Calculated properties

| formula | space group | system | functional | calculated band gap [eV] |
|---|---|---|---|---|
| Ti₃Ir₂CuGaAl₂ | #38 | - | HSE06 | 0.00 |
| NbCuSe₂(112̄0) surface | #186 | 3.5 Å slab | PBEsol | 0.00 |